r²SCAN run on trigonal titanium molybdenum nitride TiMoN2 [P3m1, #156], Va(Mo)⁰ (site 1 of 2), 32-atom supercell, elemental reference states (remark: doubtful: it includes the strain energy of another functional's geometry) finished: formation energy = 1.65 eV
GGA-PBE run on tetragonal Hg3S2Se [I-4m2, #119], (100)-oriented surface, film thickness 4.2 Å (remark: doubtful: it includes the strain energy of another functional's geometry) finished: surface energy = 0.17 J/m²